Calculated properties

Formula & Symmetry & Case & Theory & Remark & Result \\
\hline
silica & - & recoil event initiated on the silicon sublattice, α-quartz form, 0 K, 180-atom system, knock-on in the [-0.06 -0.94 1 0.29] direction of an atom with 4 bonded O neighbours, aimed 48° away from one, initial line of flight missing the O site 1.1 Å ahead by 1.2 Å & r²SCAN molecular dynamics & this method missed its lab check in oxides; from the kinematics of one head-on collision with a free atom & kinematic threshold energy E_th of incident Xe ions for any lasting lattice damage 58.9 eV; threshold electron energy for any lasting knock-on damage 331 keV \\
H diffusion along the Σ13 (31-40)[0001] symmetric tilt grain boundary in hcp Ru & - & - & r2SCAN & this method missed its lab check & E_segr vs the solute in its ground-state site in bulk Ru (<0 = bound) -0.22 eV \\
cubic gallium phosphide & - & Ti_Ga center, overall spin moment 1 μB when the defect charge is 0, 2 μB when it is -1 & HISS & such values missed their lab check & Franck–Condon shift d_FC in charge state 0, from the geometry of charge state -1 0.12 eV; Huang-Rhys parameter for charge state 0, from the relaxed geometry of charge state -1 4.2; effective harmonic phonon energy of the q = 0 potential energy curve in the 0/-1 configuration coordinate diagram 27 meV; Franck–Condon shift d_FC in charge state -1, from the geometry of charge state 0 0.12 eV; Huang-Rhys parameter for charge state -1, from the relaxed geometry of charge state 0 4.1; effective harmonic phonon energy of the q = -1 potential energy curve in the 0/-1 configuration coordinate diagram 27 meV \\
a 5-atom Co cluster on bare monoclinic ZrO2(-111) & - & lowest form found, unreacted with the surface & rev-vdW-DF2 & the same calculation in r2SCAN+rVV10 missed its lab check & excess energy per atom relative to the bulk metal 1.77 eV; E_b = (E_slab + n E_atom − E_cluster/slab)/n 3.41 eV; energy required to break up into separate 3- and 2-atom clusters on the surface 2.33 eV \\
(111) face of copper, initially clean, with 9.1 Cl per nm² added & - & one impact of a neutral 50 eV Ar atom, incident along the normal, aimed at a point 0.1 Å from the highest atom, which is Cl, on a line that passes 0.11 Å from Cl 1.6 Å above the top and 1.10 Å from Cu 0.4 Å below the top, slab at 0 K, at the moment of the greatest force on the projectile & PBEsol on r²SCAN geometries & not checked against measurements; one trajectory, not a mean & potential energy U, with U = 0 for the slab at rest and the projectile infinitely far away 24.03 eV \\
beta-Ga2O3 & C2/m & C on O's site next to a vacancy of O, on the O site with 3 Ga neighbours at a mean 1.91 Å and the O site with 4 Ga neighbours at a mean 2.01 Å, net spin 1 μB at charge -1 and 0 μB at charge -2, in a metastable form at charge -2 & r2SCAN & one charge is never the lowest (negative U); the host also self-traps holes; such barriers missed their lab check, and real ones can be far lower & hole capture barrier from Marcus theory (initial charge state -2) 1.18 eV \\
interstitial H in amorphous In-Zn oxide (In:Zn = 2:1) & - & 168-atom sample no. 4, Fermi level at the conduction band minimum, against ½H2 & DD-PBE0 & a learned potential made the glass; the activation energy is too high, to judge by measurements & formation energy of the most stable site plus percolation barrier for migration, charge +1 -0.15 eV \\
elementary step Si2H6* → 2 SiH3* on a CoSi(100) slab exposing both Co and Si and precovered with 3.4 CO/nm² & - & supercell area of 1.17 nm² & rev-vdW-DF2 & not checked against measurements; it may split as it lands & energy change of the surface reaction, each species adsorbed on its own -0.43 eV \\